Calculated properties

At the DFT (LDA) level, VRu2Zn (Fm-3m) (at 10 GPa) shows a volume of 12 Å³ per atom.
At the hybrid DFT (HSE06) level, TaMn4Rh (F-43m) shows a volume of 12 Å³ per atom.